HSE06 on r2SCAN geometries gives interstitially incorporated Rh in amorphous Ge2As3Se5 (0 charge state, average over supercells) (remark: not checked against measurements; a learned potential made the glass; charge or spin leaves the guest in some cells; the guest binds to a flaw of the glass in some cells; the glass settles at the lowest site, which raises the barrier) an activation barrier for moving 10 Å from the ground-state site of 1.62 eV.

DD-PBE0 on r2SCAN geometries predicts that an extra Mg atom in amorphous Ga2O3 (charge +2, mean over cells) (remark: not checked against measurements; a learned potential made the glass; a lower path may be missing) has an activation barrier for moving 10 Å from the ground-state site of 2.88 eV.